Calculated properties

compound; symmetry; case; theory; mean nearest-neighbour distance [angstrom]; slab thickness between the outermost nuclei [angstrom]; smallest interatomic separation [angstrom]
Mg5CaAs4(11-20) surface; P-3m1, no. 164; 4.3 Å film; DFT-HSE06; 2.628; 2.354; 2.577